First-principles data

With DFT (r2SCAN), we obtain for KSrBi (P63/mmc) a hole effective mass m_h* harmonically averaged over directions of 0.091 m₀.

Calculations on HfTiPt9In (I4/mmm) with DFT-PBEsol yield a density of states within about 0.4 eV of the Fermi energy of 0.403 states/eV per atom and a formation energy referenced to the P4/mmm phases of Ti2Pt9In and Hf2Pt9In of 5.906 meV/atom.